With HSE06, we obtain for WRuNi2 (I-4m2) a mean density of states in a window of roughly ±0.2 eV centred on EF of 0.480 states/eV per atom and an average band velocity magnitude at EF of 4.842 10⁵ m/s.
Calculations on cubic W3Ta (#223) with rev-vdW-DF2 (remark: doubtful) yield a mean density of states in a window of roughly ±0.2 eV centred on EF of 0.683 states/eV per atom.
Calculations on α-yttrium trialuminide with vdW-DF-cx yield a mean density of states in a window of roughly ±0.2 eV centred on EF of 0.373 states/eV per atom.
With rMS-RPBEl, we obtain for rhombohedral RuPt4 (#166) a mean density of states in a window of roughly ±0.2 eV centred on EF of 1.336 states/eV per atom.
With HSE06, we obtain for tetragonal TaNb2Ga (#123) a mean density of states in a window of roughly ±0.2 eV centred on EF of 0.377 states/eV per atom, an average band velocity magnitude at EF of 3.868 10⁵ m/s, a G_VRH of 85.10 GPa, a modulus of elasticity (Hill average) of 221.4 GPa, a single-crystal elastic constant C11 of 289.3 GPa and a single-crystal elastic constant C12 of 156.9 GPa.
With HSE06, we obtain for SrScPt2Ga2 (P-3m1) a mean density of states in a window of roughly ±0.2 eV centred on EF of 0.518 states/eV per atom.
With r²SCAN, we obtain for tetragonal P2O2Te (#139) a mean density of states in a window of roughly ±0.2 eV centred on EF of 0.244 states/eV per atom.
With r2SCAN+SOC, we obtain for tetragonal NbW2Mo5 (#139) a mean density of states in a window of roughly ±0.2 eV centred on EF of 0.492 states/eV per atom.
Calculations on rhombohedral Ta2NiAl3 (#166) with r²SCAN yield a mean density of states in a window of roughly ±0.2 eV centred on EF of 0.474 states/eV per atom.
Calculations on tetragonal Al4AsS3 (#139) (uniaxial strain ∥ [001]: +2.4%) with rVV10 yield a mean density of states in a window of roughly ±0.2 eV centred on EF of 0.326 states/eV per atom.
Calculations on dhcp palladium (#194) with PBEsol (remark: doubtful) yield a mean density of states in a window of roughly ±0.2 eV centred on EF of 2.166 states/eV per atom.
Calculations on tetragonal LaZnGa (#129) with revTPSS yield a mean density of states in a window of roughly ±0.2 eV centred on EF of 0.736 states/eV per atom.
Calculations on Zr2ZnIn (I4/mmm) with HISS yield a mean density of states in a window of roughly ±0.2 eV centred on EF of 0.589 states/eV per atom and an average band velocity magnitude at EF of 4.728 10⁵ m/s.
Calculations on monoclinic scandium(III) telluride (#15) (at 4 GPa) with r2SCAN+rVV10 yield a mean density of states in a window of roughly ±0.2 eV centred on EF of 0.038 states/eV per atom.
With rSCAN, we obtain for trigonal Zr2Nb2VN5 (#156) (lattice fixed to that of Ta2Nb2VN5) a mean density of states in a window of roughly ±0.2 eV centred on EF of 0.324 states/eV per atom.
With PBEsol, we obtain for RhCu3 (I4/mmm) a mean density of states in a window of roughly ±0.2 eV centred on EF of 0.696 states/eV per atom, an average band velocity magnitude at EF of 2.253 10⁵ m/s, a product of resistivity and electron mean free path, averaged over directions of 17.34 10⁻¹⁶ Ω m², a bulk resistivity × MFP, basal plane of 14.28 10⁻¹⁶ Ω m² and a ρλ along the c-axis of 30.38 10⁻¹⁶ Ω m².
Calculations on tetragonal La4AuGa (#123) with LDA+SOC yield a mean density of states in a window of roughly ±0.2 eV centred on EF of 1.217 states/eV per atom.
Calculations on monoclinic FeNi2Te4 (#12) ((001) biaxial strain, ε = +3%) with r²SCAN yield a mean density of states in a window of roughly ±0.2 eV centred on EF of 0.706 states/eV per atom, an elastic strain energy of 16.72 meV atom⁻¹ and an average in-plane normal stress (+ tensile, − compressive) of 4.226 GPa.
Calculations on tetragonal CuAl7 (#123) with vdW-DF (remark: doubtful) yield a mean density of states in a window of roughly ±0.2 eV centred on EF of 0.369 states/eV per atom.
With r2SCAN+SOC, we obtain for tetragonal TaW2Ru2 (#139) a mean density of states in a window of roughly ±0.2 eV centred on EF of 0.998 states/eV per atom.
With optB88-vdW, we obtain for hexagonal Ru2Pt (#194) a mean density of states in a window of roughly ±0.2 eV centred on EF of 1.165 states/eV per atom.
With LDA, we obtain for tetragonal Ir2RhPt (#119) a mean density of states in a window of roughly ±0.2 eV centred on EF of 1.041 states/eV per atom and an average band velocity magnitude at EF of 4.805 10⁵ m/s.
Calculations on tetragonal AuAg2Zn (#123) (lattice fixed to that of AuCu2Zn) with LDA yield a mean density of states in a window of roughly ±0.2 eV centred on EF of 0.272 states/eV per atom and an average band velocity magnitude at EF of 10.85 10⁵ m/s.
With MS-PBEl, we obtain for tetragonal SrRhAl6 (#123) a mean density of states in a window of roughly ±0.2 eV centred on EF of 0.341 states/eV per atom.